Calculated properties

Formula & Case & Method & Remark & Result \\
\hline
bare TiN(100) & reaction Ru(EtCp)(NC4H4) → C11H12NRu* + H* (by C-H scission, on the surface's metal atoms; Ru(EtCp)(NC4H4) = (ethylcyclopentadienyl)(pyrrolyl)ruthenium) at a full inhibitor layer of aniline (bound by aniline → C6H6N* + ½ H2; 4.5 per nm²), less one molecule per cell,, 1.78 nm² cell & r2SCAN+rVV10 & not checked against measurements; other bonds change too & reaction energy with the products still adsorbed, referenced to the separated reactants 0.14 eV \\
a-HfO$_{2}$ with an OH site density of 6.7 sites/nm² & bis(ethylbenzene)molybdenum adsorbed, 1.19 nm² cell, gas at 10 Pa & transition-state theory on optB88-vdW//r2SCAN+rVV10 & not checked against measurements; crowded by its periodic images; one patch of a glass that a learned potential made & common logarithm of the fraction of sites occupied by the intact molecule at equilibrium at 250 °C, disregarding reactions -0.4 \\
Mo(110) (clean surface) & reaction MoF6 → MoF5* + F* at a full inhibitor layer of butanal (bound by butanal → C4H7O* + ½ H2; 5.9 per nm²), 1.54 nm² cell, gas at 10 Pa & transition-state theory on optB88-vdW//r2SCAN+rVV10 & not checked against measurements; each molecule is taken to wait as the bound ion; from a constrained structure, not a true saddle; the adsorbed precursor is ionized, so this holds only at about one per cell; the inhibitors move aside, over an unknown barrier; the product can fall back, so it assumes a further step that takes 1 s; the top may be a constrained point on the way into the layer; with estimated vibrations & base-10 logarithm of the per-site net rate in s⁻¹ at 250 °C, assuming no competing reactions -4.2; base-10 logarithm of the per-site net rate in s⁻¹ at 400 °C, assuming no competing reactions -4.1; base-10 logarithm of the per-site net rate in s⁻¹ at 550 °C, assuming no competing reactions -5.5 \\
wurtzite CoO(0001) with 5.7 bridging OH per nm² (a model of native cobalt oxide) & reaction MoCl5 → MoCl4* + Cl* at a full inhibitor layer of 3-hexyne (bound by hexyne + H* → C6H11*; 2.8 per nm²), less one molecule per cell,, 1.40 nm² cell, gas at 10 Pa & transition-state theory on rev-vdW-DF2//r2SCAN+rVV10 & not checked against measurements; a surface atom is drawn up, over an unknown barrier; the product can fall back, so it assumes a further step that takes 1 s; this method nearly closes the oxide's gap; with estimated vibrations & base-10 logarithm of the per-site net rate in s⁻¹ at 250 °C, assuming no competing reactions 3.8; base-10 logarithm of the per-site net rate in s⁻¹ at 400 °C, assuming no competing reactions 3.2; base-10 logarithm of the per-site net rate in s⁻¹ at 550 °C, assuming no competing reactions 2.7 \\
hydroxylated wurtzite ZnO(0001), with 5.6 bridging OH per nm² & reaction O-H* + HfCl4 → O-HfCl3* + HCl at a full inhibitor layer of butanethiol (bound by BuSH + OH* → C4H9S* + H2O; 5.5 per nm²), less one molecule per cell,, 1.44 nm² cell & r2SCAN+rVV10 & not checked against measurements; other bonds change too; the polar slab has an unscreened field & energy of the separated products relative to the separated reactants 0.02 eV \\
W(110) (clean surface) & reaction SiH2I2 → SiH2I* + I* at a full inhibitor layer of butanethiol (bound by BuSH → C4H9S* + ½ H2; 6.1 per nm²), less one molecule per cell,, 1.48 nm² cell & r2SCAN+rVV10 & not checked against measurements; a product has no bond to the surface, and might desorb; other bonds change too; the inhibitors move aside, over an unknown barrier; the reference layer relaxed to a lower form & reaction energy with the products still adsorbed, referenced to the separated reactants -2.90 eV \\
disordered RuO$_{2}$ layer on Ru(0001), with 3.8 OH per nm² (a model of ruthenium's native oxide) & reaction Ru(chd)(CO)3 → Ru(chd)(CO)2* + CO* (Ru(chd)(CO)3 = tricarbonyl(1,3-cyclohexadiene)ruthenium), 1.57 nm² cell & RPBE//r2SCAN+rVV10 & not checked against measurements; its electronic state is in doubt; one patch of a glass that a learned potential made & reaction energy with the products still adsorbed, referenced to the separated reactants 1.30 eV \\
SiOCH, modeled as methylated amorphous SiO$_{2}$ with 2.8 Si-CH$_{3}$ and 1.4 OH per nm² & reaction O-[C3H9Si]* + Si(NCO)4 → O-Si(NCO)3* + [C3H9Si]NCO at a full inhibitor layer of (dimethylamino)trimethylsilane (bound by SiMe3(NMe2) + H* → SiC3H9* + C2H7N; 0.7 per nm²), 1.45 nm² cell & r2SCAN+rVV10 & one patch of a glass that a learned potential made; the slab may have a lower form & Bader charge of the reacting O atom at the transition state -1.65 e; Bader charge of the reacting N atom at the transition state -1.77 e \\
H-capped silicon (100)-(2×1) surface, one H on each atom of the dimers & reaction MoO2Cl2 → MoOCl2* + O*, 1.18 nm² cell, gas at 10 Pa & transition-state theory on optB88-vdW//r2SCAN+rVV10 & r2SCAN+rVV10 missed its lab check on sticking probabilities; a lower, reacted state exists; a spin crossing wasn't calculated; a structure isn't fully relaxed; the path was followed in a higher electronic state; the product can fall back, so it assumes a further step that takes 1 s; with estimated vibrations & base-10 logarithm of the per-site net rate in s⁻¹ at 150 °C, assuming no competing reactions -8.1; base-10 logarithm of the per-site net rate in s⁻¹ at 250 °C, assuming no competing reactions -6.6; base-10 logarithm of the per-site net rate in s⁻¹ at 350 °C, assuming no competing reactions -6.3; base-10 logarithm of the per-site net rate in s⁻¹ at 450 °C, assuming no competing reactions -7.1 \\
amorphous Si$_{3}$N$_{4}$ film surface with NH$_{2}$ and NH site densities of 4.3 and 4.3 nm⁻², respectively & reaction Mo(CO)6 → MoC6O6(NH2)* (in which the surface's Si-N bond parts, with what it took from the surface in brackets) at a full inhibitor layer of octylphosphonic acid (bound by OctPO3H2 + NH2* → PC8H18O3* + NH3; 4.3 per nm²), less one molecule per cell,, 1.16 nm² cell & ωB97M-V//r2SCAN+rVV10 & not checked against measurements; from a constrained structure, not a true saddle; its edge-sharing tetrahedra may be unusually reactive; one patch of a glass that a learned potential made; the reference layer relaxed to a lower form; the slab has a lower form & ΔE$_{TS}$ (vs. separated reactants) 4.02 eV; ΔE‡ (from the adsorbed state) 4.56 eV; shift of the transition-state energy by the inhibitor, inhibited less uninhibited surface, each at its best site 2.85 eV \\
amorphous MoO3 with 4.1 OH per nm² (a model of molybdenum's native oxide) & reaction O-H* + Hf(NMe2)4 → O-Hf(NMe2)3* + HNMe2 (Hf(NMe2)4 = tetrakis(dimethylamido)hafnium) at a full inhibitor layer of 3-hexyne (bound by hexyne + H* → C6H11*; 2.7 per nm²), less one molecule per cell,, 1.46 nm² cell & rev-vdW-DF2//r2SCAN+rVV10 & not checked against measurements; a surface atom is drawn up, over an unknown barrier; from a constrained structure, not a true saddle; one patch of a glass that a learned potential made & ΔE$_{TS}$ (vs. separated reactants) -1.09 eV \\
Rh(111) (clean surface) & reaction Ru(EtCp)2 → C14H17Ru* + H* (by C-H scission; Ru(EtCp)2 = bis(ethylcyclopentadienyl)ruthenium) at a full inhibitor layer of (dimethylamino)trimethylsilane (bound by SiMe3(NMe2) → SiC5H14N* + ½ H2; 2.0 per nm²), 0.99 nm² cell & r2SCAN+rVV10 & not checked against measurements; crowded by its periodic images; r2SCAN+rVV10's magnetism here may be an artefact & ΔE‡ (from the adsorbed state) 1.06 eV \\
hydroxylated m-ZrO$_{2}$($\bar{1}$11), bridging OH coverage 4.5 nm⁻² & reaction Ru(acac)3 → RuC15H21O6* (in which its C bonds to the surface's O; Ru(acac)3 = tris(acetylacetonato)ruthenium), 1.33 nm² cell, gas at 10 Pa & transition-state theory on r2SCAN+rVV10 & this method missed its lab check on sticking probabilities; a lower, reacted state exists; crowded by its periodic images; the product can fall back, so it assumes a further step that takes 1 s & base-10 logarithm of the per-site net rate in s⁻¹ at 150 °C, assuming no competing reactions -1.2; base-10 logarithm of the per-site net rate in s⁻¹ at 250 °C, assuming no competing reactions -4.5; base-10 logarithm of the per-site net rate in s⁻¹ at 350 °C, assuming no competing reactions -6.7; base-10 logarithm of the per-site net rate in s⁻¹ at 450 °C, assuming no competing reactions -8.3 \\
amorphous Al2O3 with 7.2 OH per nm² & reaction O-H* + SiMe2(NMe2)2 → O-SiMe2(NMe2)* + HNMe2 (SiMe2(NMe2)2 = bis(dimethylamino)dimethylsilane), 1.11 nm² cell, gas at 10 Pa & transition-state theory on optB88-vdW//r2SCAN+rVV10 & not checked against measurements; one patch of a glass that a learned potential made; the slab has a lower form & log10 of the desorption rate constant of the gaseous product in s⁻¹ at 250 °C 13.0 \\
Ru(0001), with a full layer of H in fcc hollows & reaction MoOCl4 → MoCl4* + O*, 1.01 nm² cell & optB88-vdW//r2SCAN+rVV10 & r2SCAN+rVV10 missed its lab check on barriers & ΔE$_{TS}$ (vs. separated reactants) 0.77 eV \\
Cu(111) (clean surface) & reaction [C6H6N]* + Si(NCO)4 → NCO* + [C6H6N]Si(NCO)3 at a full inhibitor layer of aniline (bound by aniline → C6H6N* + ½ H2; 5.4 per nm²), less one molecule per cell,, 1.48 nm² cell & rev-vdW-DF2//r2SCAN+rVV10 & not checked against measurements; a higher saddle may lie on the way; a lower path may exist; an inhibitor lifts off the surface, over an unknown barrier; an unconfirmed saddle; its electronic state is in doubt; the true top may be higher & ΔE$_{TS}$ (vs. separated reactants) 0.82 eV; ΔE‡ (from the adsorbed state) 1.23 eV \\